Simulation summary

PBEsol ΔSCF on r2SCAN geometries gives the point defect Na<sub>Ca</sub> in cubic CaF<sub>2</sub> (charge -1, atom: Ca with 8 F at 2.30 to 2.38 Å, 3.8 Å from the defect) (remark: such values missed their lab check, which had only other elements) a Ca 2p XPS chemical shift relative to the defect-free host of -0.54 eV.